First-principles data

[r2SCAN] Be4WO7 [F-43m]: volume = 9.1 Å³ per atom
[r²SCAN+rVV10] PRbSe2Ta2 [No. 194], (0001)-oriented surface, alternate slab termination: surface energy = 1.14 J/m²
[HSE06] N2O8TlY [No. 13]: theoretical least direct gap = 2.94 eV
[PBE] In3Lu [No. 221]: energy of formation = -0.32 eV per atom